Calculated properties

Formula & Space group & Case & Functional & Remark & E$_{surf}$ [J/m²] \\
\hline
triclinic Pd$_{13}$Si$_{2}$ & P-1, #2 & (100) face, film thickness 9.7 Å & DFT-HSE06 & doubtful: it includes the strain energy of another functional's geometry & 1.54 \\
orthorhombic Pd$_{2}$SiY & Pnma, #62 & (100) face, film thickness 10.9 Å & DFT-HSE06 & doubtful: it includes the strain energy of another functional's geometry & 1.71 \\